Si(100)-(2×1), with one Cl on each dimer atom, surface Si atom (bonded to 3 Si, and to N of the adsorbate; 1.7 Å below the adsorbate-free surface's top heavy atom) beside reacted Al(NMe2)3 (turned into C6H18AlClN3 (with Cl from the slab, on Si)), coverage 0.85 per nm² by r2SCAN ΔSCF on r2SCAN+rVV10 geometries (remark: its lab check passed, but had no case like this; other products may be lower; less sure, as electrons probably drifted into a level that the hole pulls down) => Si 2p3/2 BE (vs. E_vac of the adsorbate-free surface, one-point calibration to experiment) 105.82 eV, Si 2p3/2 BE shift from the substrate signal 0.90 eV, relaxation contribution to the Si 2p3/2 chemical shift with respect to the substrate peak 0.20 eV
O vacancy with added NH near the interface of Al2SiO5 on GaN(0001), 0.8 Å into the amorphous Al2SiO5 from interface 1, the Ga face, (0001), of GaN against Al2SiO5 by HSE06 (remark: one site in one model; a metastable level; this method missed its lab check) => thermodynamic charge-state transition energy (+2/+1) from the valence band top of GaN 1.58 eV, thermodynamic charge-state transition energy (+1/0) from the valence band top of GaN 0.72 eV
aqueous cleavage of the Ge-Ge bond of Ge(OH)-Ge at a corner of a ten-atom cage cut from germanium and capped with H, as on a (111) face (a cluster model of germanium) by HF, 3 further explicit waters, etchant at 1 mol/L, an alternative to the lowest path found, direct path with no adduct by ωB97M-V/C-PCM//B3LYP-D4 (remark: this method missed its lab check; rough, as a constrained structure stands in for a saddle; ωB97M-V's barriers for Ge and SiGe are far above those from measured etch rates) => activation free energy at 25 °C (largest rise from the reactants or any earlier minimum) 145.3 kJ/mol
Si dangling bond backed by two Si and one Ge near the SiO2/Si0.5Ge0.5(001) interface, with the Si0.5Ge0.5 strained to Si, 0.8 Å into the Si0.5Ge0.5 from interface 2, total charge +1, reaction: Si-H + H on an anion → bare Si + H2 by HISS (remark: one path at one site in one model; the H2 is bound to the site; the reactants have a lower arrangement; the same calculation in HSE06 missed its lab check) => forward activation energy 0.34 eV, energy of reaction (final minus initial state) 0.01 eV
monoclinic ZrO2, Cl-Sr pair (Cl_O–Sr_Zr), charge -2, spin 1/2, on the O site with 3 Zr at a mean 2.09 Å, about C1 symmetry, nucleus: Zr with 6 O at 2.03 to 2.30 Å and 1 Cl at 2.49 Å, with the most spin by r2SCAN on HSE06 geometries (remark: hardly checked against measurements for such a metal; much of the isotropic part may be the PAW potential's error; the isotropic part is numerically unsure by about 3 MHz; the orbital term is left out, and may be large; the isotropic part lacks core polarization; in a test radical the isotropic part was over 25% off the all-electron value) => ⁹¹Zr isotropic hyperfine coupling constant 46.2 MHz
bare MgO(100), C atom (in a molecule with no bond to the surface; bonded to H, 2 C and Ru; one of 8 alike) of intact adsorbed Ru(EtCp)2, coverage 0.71 per nm² by PBEsol ΔSCF on r2SCAN+rVV10 geometries (remark: not checked against measurements) => core-level C 1s binding-energy shift (relative to C bonded to H, 2 C and Ru in gaseous Ru(EtCp)2, a mean over 8 such atoms) -0.66 eV
the reaction CoCp(CO)2* → Co(CO)2* + (Cp)* on Si-terminated CoSi2(111) precovered with 5.4 CH3 per nm², 1.49 nm² cell by RPBE//rev-vdW-DF2 (remark: the surface itself rearranges; DFT didn't follow the whole path; the clean surface's value is doubtful) => difference in gas-referenced transition-state energy between the covered and clean surfaces (covered − clean) 0.15 eV
Gd-substituted CaTiO3 perovskite (2 Gd replacing Ca, 1 Ca vacancy, 8-f.u. cell), lowest arrangement found, stress-free, space group Pm, pseudocubic axes a ≤ b ≤ c by LDA (remark: not checked against measurements) => lattice parameter along the a axis 3.761 Å, lattice parameter b 3.765 Å, c-axis length 3.775 Å, volume per f.u. 53.45 Å³
3C-SiC in F-43m, #216, W dopant on a Si site (W_Si), neutral, 2 unpaired electrons by r2SCAN + T-matrix and Boltzmann transport (remark: this method missed its lab check; leaves out scattering by the defect's spin or reorientation; rough, as it's largely extrapolated to long waves) => lattice thermal conductivity (LTC) with 1 × 10^21 defects/cm^3 at T = 300 K 49.0 W/mK
amorphous In-Ga-Zn oxide (In:Ga:Zn = 2:1:3), O atom (bonded to 1 In and 3 Zn at 2.03 to 2.21 Å), defect-free, quenched sample 5 by r2SCAN (remark: such values missed their lab check; a learned potential made the glass) => C_Q(¹⁷O) -2.99 MHz, asymmetry parameter of the nuclear quadrupole interaction 0.36
(001)-oriented SrNbO3/P4mm-KNbO3/SrNbO3 heterostructure with SrO-terminated electrodes under short-circuit boundary conditions, 17 cation planes thick, ending in NbO2, cubic perovskite SrNbO3 strained to fit the film, started as one domain, polarity named as it started, planes counted from the interface that the polarization points away from by r2SCAN+rVV10 (remark: not checked against measurements; the film split into two opposed domains, so its polarization and field are only means) => layer-resolved out-of-plane cation–anion polar shift (cation layer 7) 0.13 Å, layer-resolved out-of-plane cation–anion polar shift (cation layer 8) 0.07 Å, layer-resolved out-of-plane cation–anion polar shift (cation layer 9) 0.07 Å, layer-resolved out-of-plane cation–anion polar shift (cation layer 10) 0.02 Å, layer-resolved out-of-plane cation–anion polar shift (cation layer 11) -0.01 Å, layer-resolved out-of-plane cation–anion polar shift (cation layer 12) -0.04 Å
amorphous multicomponent oxide with In, Ga and Zn cations in a mole ratio of 2:1:1, O atom (of a hydroxyl; neighbours In at 2.08 Å (which has 6 O), In at 2.29 Å (6 O), In at 2.51 Å (7 O); H at 0.982 Å; 0.98 Å from the defect) at interstitial H (charge +1; as a hydroxyl; nearest metals Zn at 2.5 Å, In at 2.5 Å, Ga at 2.7 Å, In at 2.7 Å and In at 2.9 Å), 1 eV broadening, energy scale calibrated to ZnO's measured peak by LAK with a full core hole on r2SCAN geometries (remark: not checked against measurements; a learned potential made the glass; includes a lasting rearrangement of the glass) => O K-edge absorption cross section at the 1st of 2 peaks 0.79 Mb, X-ray absorption cross-section σ at the 2nd of 2 O K-edge peaks 1.17 Mb
single Sn adatom on monolayer WSe2 by transition-state theory on HSE06//r2SCAN+rVV10 with r2SCAN+rVV10's prefactor (remark: the same calculation in r2SCAN+rVV10 missed its lab check on barriers) => adatom hop rate per path along the easy diffusion direction at 25 °C 1.2e+06 s⁻¹, adatom hop rate per path along the easy diffusion direction at 100 °C 1.5e+07 s⁻¹, adatom hop rate per path along the easy diffusion direction at 250 °C 2.8e+08 s⁻¹, adatom hop rate per path along the easy diffusion direction at 400 °C 1.4e+09 s⁻¹
cleavage of the Hf-O bond in HfF3-OSi(OH)3 (a model cluster for Hf silicate) by aqueous HF, 3 further explicit waters, etchant at 1 mol/L, a path on which the metal first binds the new group by ωB97M-V/SMD//B3LYP-D4 (remark: this method missed its lab check; the metal has fewer neighbors than in many solids, so may react far more easily than its film; the metal may hold too few waters; ωB97M-V's barriers on metals are below measured ones; forms with a further bridge, which can be much lower, were left out) => activation free energy at 25 °C (largest rise from the reactants or any earlier minimum) 31.1 kJ/mol, base-10 logarithm of the per-bond Eyring rate in s⁻¹ at 25 °C and an etchant concentration of 1 mol L⁻¹ 7.3
amorphous indium zinc oxide with an atomic In:Zn ratio of 1:1, O atom (neighbours Zn at 1.99 Å (which has 4 O), Zn at 1.99 Å (4 O), In at 2.16 Å (5 O), In at 2.17 Å (6 O)), defect-free, quenched sample 6 by HSE06 ΔSCF on r2SCAN geometries (remark: not checked against measurements; a learned potential made the glass) => O 1s binding energy relative to the average for oxygen in the defect-free film -0.14 eV
BN in F-43m, Si on B's site next to Si on B's site, charge +1, spin 1/2, about C2v symmetry, nucleus: N with 2 B at 1.52 Å and 2 Si at 1.71 Å, 1.71 Å from the atom with the most spin by HSE06 => ¹⁴N isotropic hyperfine coupling constant 40.7 MHz, ¹⁴N anisotropic hyperfine constant b (A∥ = a + 2b) 4.34 MHz, ¹⁴N nuclear quadrupole coupling constant -0.92 MHz, nuclear quadrupole coupling asymmetry η 0.76, net spin within the atom's Voronoi cell 0.090 electrons, site-projected net spin of s character (PAW sphere) 0.013 electrons
In(OH)2(H2O)-AsH2 + H2O2 reaction in water (In–As bond oxidation, cluster model of InAs), 4 further explicit waters, etchant at 1 mol/L, multistep oxidation by ωB97M-V/SMD//B3LYP-D4 (remark: this method missed its lab check; B3LYP-D4 and ωB97M-V disagree, so the saddle may be misplaced; probably too high, as this functional overestimates saddles with a long O-O bond; the metal has fewer neighbors than in many solids, so may react far more easily than its film; the metal may hold too few waters; ωB97M-V's barriers on metals are below measured ones) => activation free energy at 25 °C (largest rise from the reactants or any earlier minimum) 123.7 kJ/mol, base-10 logarithm of the per-bond Eyring rate in s⁻¹ at 25 °C and an etchant concentration of 1 mol L⁻¹ -8.9
otherwise adsorbate-free GaN(10-10) surface, reaction NH3(g) + CH3* → NH2* + CH4(g) (exchange with a surface group; the molecule's H atom bonds to the surface group's C atom, and the rest of the molecule stays on the surface) at a surface Sc atom next to N, a neighbouring N bears H, 1.32 nm² cell by RPBE//r2SCAN+rVV10 (remark: not checked against measurements) => activation barrier from the adsorbed state 0.43 eV, TS energy vs. separated reactants -0.64 eV, reverse activation energy from the adsorbed products 1.10 eV
hydrolytic splitting of the Ge–Ge bond of the Ge model cluster GeH(OH)2-GeH3 in water with the help of H3PO4, 3 further explicit waters, etchant at 1 mol/L, direct path with no adduct by ωB97M-V/SMD//B3LYP-D4 (remark: this method missed its lab check; ωB97M-V's barriers for Ge and SiGe are far above those from measured etch rates) => activation free energy at 25 °C (largest rise from the reactants or any earlier minimum) 152.4 kJ/mol, base-10 logarithm of the per-bond Eyring rate in s⁻¹ at 25 °C and an etchant concentration of 1 mol L⁻¹ -13.9, per-bond log_10(k_TST/L mol⁻¹ s⁻¹) at 25 °C in the dilute limit -13.9
pristine TiN(100), one impact of a neutral 25 eV Ar atom, incident along the normal, aimed at a point 0.1 Å from the middle of the widest gap between the top atoms, on a line that passes 1.40 Å from N at the top and 1.58 Å from N at the top, slab at 0 K, at the moment of the greatest force on the projectile by r2SCAN molecular dynamics (remark: one trajectory, not a mean) => instantaneous force on the projectile 23.3 eV/Å, nearest-neighbour projectile–Ti separation d_NN 1.81 Å, depth of the incident particle beneath the highest host atom (negative when above) -0.74 Å, E_kin of the projectile 5.70 eV
In on Hf's site near the interface of amorphous HfO2 on amorphous InGa3Zn2O8, 2.2 Å into the amorphous HfO2 from interface 2, at a site bonded to 6 O by HSE06 (remark: one site in one model; shallow levels aren't counted) => stable charge state at the VBM of amorphous InGa3Zn2O8 1 e, equilibrium defect charge in the n-type limit, E_F = E_C of amorphous InGa3Zn2O8 -1 e
SiMe3(NMe2) adsorbed on bare zinc-blende ZnS(110), coverage 0.82 per nm², intact by r2SCAN+rVV10 (remark: this method missed its lab check) => adsorption energy, negative when adsorption is favourable -1.11 eV
In substituting for Si near the a-SiO2/a-InGaZnO4 interface, 5.8 Å into the amorphous SiO2 from interface 2, at a site bonded to 4 O by HSE06 (remark: one site in one model; this method missed its lab check) => isotropic O-17 hyperfine coupling constant of the atom with the largest spin density, charge state 0 -62.9 MHz
clean Rh(111) surface, Cl atom (bonded to Mo, and to Rh of the surface; one of 2 alike) of intact adsorbed MoOCl4, coverage 1.01 per nm² by RPBE ΔSCF on r2SCAN+rVV10 geometries (remark: not checked against measurements; at best metastable, as a reacted form is lower) => Cl 2p3/2 binding energy shift relative to Cl bonded to Mo in gas-phase MoOCl4 (work function of the adsorbate-free surface added) -2.38 eV